Computed values

r2SCAN+rVV10 gives a 6-atom Ir cluster on bare TiN(100) (unreacted with the surface) (remark: this method missed its lab check; a larger cell may hold a lower, longer shape) an energy of the heaped or upright form less the flat-lying form of -0.77 eV.
HSE06+D3(BJ)//r2SCAN+rVV10 predicts that In_4 cluster on Si(111):H with each top-layer Si atom bonded to one H (without surface reaction) (remark: the same calculation in r2SCAN+rVV10 missed its lab check; a larger cell may hold a lower, longer shape; rests on an intact structure that is metastable against reacting with the surface; the program warned about an electronic state) has an energy of the heaped or upright form less the flat-lying form of 0.25 eV.
r2SCAN+rVV10 gives 2-atom Ru cluster on α-SiO2(101) (cristobalite) with a surface F density of 4.9 nm⁻² (without surface reaction) (remark: this method missed its lab check; rests on an intact structure that is metastable against reacting with the surface) an energy of the heaped or upright form less the flat-lying form of 0.02 eV.